Computed values

Q: What does RPBE give for Si in place of Al at the NiAl(110)/AlN(000-1) (wurtzite, N-terminated) coincidence interface (Γ = 1/0.93 atoms/nm², 8:11 interface supercell, twisted by 12.4°, AlN lattice strained 3.7% and -2.7%) (remark: not checked against measurements; an idealized interface, with no sites tried inside the AlN)?
A: The ΔE_seg for the lowest-energy segregation site, bulk NiAl substitutional reference (negative = attractive) is -0.35 eV.

Task: estimate the r2SCAN result for Co on the Ni site at the coincidence interface between NiAl(110) and Si-terminated 3C-SiC(111) (solute on an Ni site, 0.9 Å from the interface, 1.16 nm²/solute, 10:14 matched surface cells, rotated 10.9°, SiC strained by 1.4%/-0.6%) (remark: not checked against measurements; an idealized interface, with no sites tried inside the SiC).
Answer: E_seg vs. substitutional solute in bulk NiAl (E_seg < 0: segregation favored) -0.07 eV

Q: What does r2SCAN give for Zn substituting for Ni at the Σ3 (111)[1-10] symmetric tilt grain boundary in CsCl-type NiAl (substituting for Ni 2.6 Å from the boundary plane, one solute atom per 0.57 nm²) (remark: not checked against measurements)?
A: The E_seg vs. substitutional solute in bulk NiAl (E_seg < 0: segregation favored) is -0.16 eV.

Task: estimate the r2SCAN result for Cu replacing Ni at the coincidence heterointerface of NiAl(110) and the Ta-terminated (0001) face of WC-prototype TaN (most compressed Ni site substituted (one solute per 1.51 nm²), 13:20 commensurate cells, misorientation 16.1°, TaN strains 1.5% and -0.6%) (remark: not checked against measurements; an idealized interface, with no sites tried inside the TaN).
Answer: E_seg vs. substitutional solute in bulk NiAl (E_seg < 0: segregation favored) 0.11 eV

Task: estimate the r2SCAN+rVV10 result for interfacial P replacing Al in the CSL-matched interface of NiAl(110) with a two-layer graphene stack (solute on the most open Al site, 1.04 nm² per solute atom, 9:20 surface-cell match, 30° rotation, graphene strain 0.8% and -1.2%) (remark: not checked against measurements; an idealized interface, with no sites tried inside the graphene).
Answer: E_seg vs. substitutional solute in bulk NiAl (E_seg < 0: segregation favored) -1.13 eV

Task: estimate the PBEsol result for Ti on Al sites at the coincidence-matched bcc Ta(110)/NiAl(110) interface (A = 0.70 nm² per solute, coincidence lattice of 2:3 surface meshes, azimuthal rotation 0°, Ta strained by 0.1% and 0.1%) (remark: not checked against measurements; an idealized interface, with no sites tried inside the Ta).
Answer: ΔE_seg for the lowest-energy segregation site, bulk NiAl substitutional reference (negative = attractive) -0.10 eV